ZnInGaO4 (R3m), Nb on Ga's site by r2SCAN → r_min(Nb–O), charge state q = +2 1.89 angstrom, Nb dopant offset from the lattice site at q = +2 0.00 angstrom, r_min(Nb–O), charge state q = +1 1.88 angstrom, Nb dopant offset from the lattice site at q = +1 0.10 angstrom
HfO2 (Pca21), Nb on Hf's site by DD-RSH-CAM → r_min(Nb–O), charge state q = +1 1.88 angstrom, Nb dopant offset from the lattice site at q = +1 0.02 angstrom, r_min(Nb–O), charge state q = 0 2.03 angstrom, Nb dopant offset from the lattice site at q = 0 0.03 angstrom, r_min(Nb–O), charge state q = -1 2.12 angstrom, Nb dopant offset from the lattice site at q = -1 0.05 angstrom